First-principles data

r2SCAN ΔSCF run on InGaZnO4 (IGZO) (P2/m), tungsten incorporated on the indium sublattice adjacent to a native oxygen interstitial, Ga and Zn ordered in rows, charge +1, on the In site with 6 O at 2.17 to 2.23 Å, atom: W with 7 O at 1.82 to 2.18 Å, part of the defect (remark: such values missed their lab check, which had only other elements; less sure, as charge may have moved towards the hole) finished: ΔEB(W 4f) relative to W_Ga (q = +3) = -1.27 eV, core-hole screening contribution to the W 4f binding-energy shift with respect to substitutional W_Ga with charge +3 = 0.00 eV
transition-state theory on optB88-vdW//r2SCAN+rVV10 run on bare TiN(100), reaction BuSH → SH* + C4H9* (BuSH = butanethiol), 1.16 nm² cell, gas at 10 Pa (remark: r2SCAN+rVV10 missed its lab check on sticking probabilities; the product can fall back, so it assumes a further step that takes 1 s; with estimated vibrations) finished: log10(r_net / s⁻¹) per site at 150 °C, competing reactions neglected = 1.0, log10(r_net / s⁻¹) per site at 250 °C, competing reactions neglected = 0.2, log10(r_net / s⁻¹) per site at 350 °C, competing reactions neglected = -1.9, log10(r_net / s⁻¹) per site at 450 °C, competing reactions neglected = -3.5